DFT results

Task: estimate the DFT-HSE06 result for Vac<sub>Al</sub> in zinc-blende aluminium arsenide (F-43m) (remark: v_Al can rearrange into a lower defect; another spin is within 0.1 eV).
Answer: spin magnetic moment in the 0 charge state 3 μ_B and spin magnetic moment in the -1 charge state 2 μ_B